Computed values

Fm-3m CaS(100) covered by Pm-3m CoGa(110) / r²SCAN+rVV10 (remark: this method failed a lab check: work of separation) / work of separation: 0.747 J m-2
wurtzite-type ZnO(10−10) covered by TiN(001) / r²SCAN+rVV10 (remark: this method failed a lab check: a work of adhesion's change between two substrates) / work of separation: 1.33 J m-2 / Wad (capped at 2γ_metal): 1.33 J m-2 / wetting angle: 105 deg
P2_1/c ZrO2(11-1) covered by I4/mmm In(110) / r²SCAN+rVV10 (remark: this method failed a lab check: work of separation) / work of separation: 0.570 J m-2
P-6m2 WC(10-11) on R-3m Sb(0001) / r²SCAN+rVV10 / work of separation: 1.90 J m-2 / shortest nearest-neighbour distance across the interface: 2.67 angstrom / contact potential difference Φ(WC) − Φ(Sb): -0.0285 eV
P4_2/mnm GeO2(110) covered by Fm-3m BaF2(110) / r²SCAN+rVV10 / work of separation: 0.831 J m-2 / shortest nearest-neighbour distance across the interface: 1.80 angstrom / interfacial dipole: -2.42 eV
P4_12_12 Ti5Si4(001) covered by Im-3m W(100) / r²SCAN+rVV10 / work of separation: 5.30 J m-2 / shortest nearest-neighbour distance across the interface: 2.46 angstrom / contact potential difference Φ(W) − Φ(Ti5Si4): 0.402 eV
P-3m1 CaO2H2(0001) covered by Pm-3n V3Sn(111) / r²SCAN+rVV10 (remark: this method failed a lab check: work of separation) / work of separation: 1.45 J m-2
P6_3mc CdBr2(0001) [4H polytype] covered by P-62m Yb3Si5(10-10) / r²SCAN+rVV10 (remark: this method failed a lab check: work of separation) / work of separation: 0.357 J m-2
P2_1/c ZrO2(11-1) covered by I4/mmm TiAl3(101) / r²SCAN+rVV10 (remark: this method failed a lab check: work of separation) / work of separation: 1.57 J m-2
P2_1 HfZrO4(10-2) [ferroelectric hafnia (210)] covered by P6_3mc ZnO(11-20) / r²SCAN+rVV10 / work of separation: 1.56 J m-2 / shortest nearest-neighbour distance across the interface: 1.95 angstrom / interfacial dipole: 0.177 eV
Fm-3m ScS(100) on Fm-3m ScSe(100) / r²SCAN+rVV10 / work of separation: 0.553 J m-2 / shortest nearest-neighbour distance across the interface: 2.85 angstrom / contact potential difference Φ(ScS) − Φ(ScSe): -0.210 eV
Fm-3m MgO(100) covered by I4/mcm TiSb2(110) / r²SCAN+rVV10 (remark: this method failed a lab check: work of separation) / work of separation: 0.372 J m-2
Cm ScAl3N4(010) [wurtzite (11-20)] covered by Pnnm Pd2B(101) / r²SCAN+rVV10 (remark: this method failed a lab check: work of separation) / work of separation: 1.85 J m-2
I4/mmm Na4OI2(001) covered by Fm-3m LiF(100) / r²SCAN+rVV10 / work of separation: 0.175 J m-2 / shortest nearest-neighbour distance across the interface: 2.89 angstrom / interfacial dipole: -0.500 eV
Fm-3m YN(100) covered by Fm-3m CaO(100) / r²SCAN+rVV10 / work of separation: 2.21 J m-2 / shortest nearest-neighbour distance across the interface: 2.41 angstrom / interfacial dipole: -1.15 eV
Pm-3m KMgF3(100) covered by Pm-3m BaMoO3(100) / r²SCAN+rVV10 (remark: this method failed a lab check: work of separation) / work of separation: 1.88 J m-2